Simulation summary

With r2SCAN+rVV10, we obtain for MgAl$_{8}$ (space group I4/mmm, No. 139) a volume of 16 Å³/atom.